DFT results

Calculations on an O atom (bonded to 2 Ga and 1 Zn; 2.89 Å from the defect) at interstitial H (charge -1; as H on metal; nearest metals Ga at 1.6 Å, Ga at 2.1 Å, Ga at 2.9 Å, Zn at 3.1 Å and Zn at 3.2 Å) in Ga-Zn-O in the amorphous phase (Ga:Zn at. ratio 2:1) with HSE06 on r²SCAN geometries (remark: such values missed their lab check; a learned potential made the glass; usually not the lowest form at this charge; includes a lasting rearrangement of the glass; the sign means little, as η is near 1) yield a quadrupole coupling C_Q of ¹⁷O of -4.36 MHz.

With r²SCAN with semicore states, we obtain for an O atom (bonded to 1 In, 1 Ga and 1 Zn at 1.80 to 2.08 Å) in amorphous oxide with a metal composition of In:Ga:Zn = 2:2:1 (undefected host, quenched structure no. 2) (remark: such values missed their lab check; a learned potential made the glass) a quadrupole coupling C_Q of ¹⁷O of 5.03 MHz.

With r²SCAN with semicore states, we obtain for an O atom (bonded to 2 In and 2 Zn at 2.04 to 2.18 Å) in amorphous oxide with a metal composition of In:Ga:Zn = 4:2:3 (undefected host, quenched structure no. 5) (remark: such values missed their lab check; a learned potential made the glass) a quadrupole coupling C_Q of ¹⁷O of 2.48 MHz.

With DFT (r2SCAN), we obtain for an O atom (bonded to 1 In and 2 Ga at 1.84 to 2.18 Å) (the lower in coupling of 2 such) in amorphous oxide with a metal composition of In:Ga:Zn = 2:3:1 (undefected host, quenched structure no. 2) (remark: such values missed their lab check; a learned potential made the glass) a quadrupole coupling C_Q of ¹⁷O of 5.11 MHz and a field-gradient asymmetry η of 0.72.